Calculated properties

## hexagonal K2NaBi (P63/mmc, no. 194), (10-10) surface plane, film 14.8 angstroms in thickness
HSE06 results
electron work function: 2.6 eV

## tetragonal V3CoNi2 (P4/mmm, no. 123), (110) surface plane, film 7.1 angstroms in thickness
r2SCAN results
electron work function: 4.4 eV

## La3Y2Au3, (001) thin film, film thickness ~11 Å, plane indexed on the ordered lattice
mBEEF results
electron work function: 3.0 eV

## orthorhombic Hf2TiIrO8 (Cmm2, no. 35), (010) surface plane, film 10.1 angstroms in thickness
HISS results
electron work function: 6.3 eV

## trigonal RuRhCoAl3 (P3m1, no. 156), (11-20) surface plane, film 8.3 angstroms in thickness
r2SCAN results
electron work function: 4.8 eV

## Nb4AuSiC2 (P-6m2), (11-20) surface, 6.3 Å film
HSE06 results
electron work function: 3.7 eV

## tetragonal V2Pt (I4/mmm, no. 139), (101) surface plane, film 12.9 angstroms in thickness
r2SCAN+SOC results
electron work function: 4.5 eV

## TaW2SnS8 (Cm), sheet, 1 layer
r2SCAN+SOC results
electron work function: 5.9 eV

## monoclinic Rb2MnCu2Te4 (C2/m, no. 12), (001) surface plane, film 9.6 angstroms in thickness
PBEsol results
electron work function: 3.9 eV

## tetragonal VCo4Al5 (P4/mmm, no. 123), (101) surface plane, film 8.3 angstroms in thickness
r2SCAN results
remark: doubtful
electron work function: 4.2 eV

## trigonal InSnBi (P3m1, no. 156), (11-20) surface plane, film 6.8 angstroms in thickness
r2SCAN results
electron work function: 3.9 eV

## Ti2TaMo6 (C2/m), (100) surface, 7.7 Å film
r2SCAN results
electron work function: 3.8 eV

## ScPt2In, (110) thin film, thickness ~9 Å, Mg replacing the outermost In atoms
MS0 results
electron work function: 4.1 eV

## TaPtNiCu (I-4m2), (100) surface, 7.5 Å film
PBEsol results
electron work function: 4.9 eV

## ZrTiPd2 (P4/mmm), (110) surface, 8.7 Å film
r2SCAN results
electron work function: 3.9 eV

## TiVMo2N4 (P3m1), (11-20) surface, 5.6 Å film
r2SCAN+SOC results
electron work function: 3.8 eV

## tetragonal Sc5Pd4Al (P4/mmm, no. 123), (110) surface plane, film 4.6 angstroms in thickness
PBEsol results
electron work function: 3.5 eV

## tetragonal Y5Sn3 (I4/mcm, no. 140), (100) surface plane, film 11.9 angstroms in thickness
r2SCAN results
electron work function: 3.6 eV

## MoSSe, Cl substituting for S in a sheet, 1 in 12
LDA results
remark: doubtful
electron work function: 4.6 eV

## Ni2AuCu8, (001) film, about 11 Å thick (on the ordered crystal's own axes), with Pt for the outermost Cu
OFR2 results
electron work function: 4.9 eV

## orthorhombic LaZnAl (Imm2, no. 44), (100) surface plane, film 6.9 angstroms in thickness
r2SCAN results
electron work function: 3.3 eV

## trigonal Fe3Co2Pt (P-3m1, no. 164), (10-10) surface plane, film 14.0 angstroms in thickness
HSE06 results
electron work function: 4.1 eV

## monoclinic Rh4CoNi5 (C2/m, no. 12), (110) surface plane, film 10.5 angstroms in thickness
LDA results
electron work function: 4.9 eV

## RhPt3In, (001) film, about 8 Å thick ({110} on the underlying tetragonal axes), with Al for the outermost In
HISS+SOC results
electron work function: 5.2 eV

## RhPdZnGa, (110) thin film, with a thickness of about 8 Å
N12-SX results
electron work function: 4.6 eV

## In4GeS3 (I4/mmm), (100) surface, 8.4 Å film
r2SCAN results
electron work function: 4.2 eV

## IrZn8 (I4/mmm), (100) surface, 12.2 Å film
HSE06 results
electron work function: 3.9 eV

## Ag5Te2Se (C2/c), (010) surface, 13.4 Å film
HSE03 results
electron work function: 5.4 eV

## tetragonal La9Ga4 (I4/m, no. 87), (001) surface plane, film 7.6 angstroms in thickness
HSE12s results
electron work function: 3.0 eV

## Ba3Ag5, (110) thin film, with a thickness of about 9 Å
r2SCAN results
electron work function: 2.6 eV

## OsOCl2 (Immm), sheet, 2 layers
rVV10 results
remark: doubtful
electron work function: 5.2 eV

## CaRuRhC2 (I-4m2), (100) surface, 7.4 Å film
PBEsol results
electron work function: 4.8 eV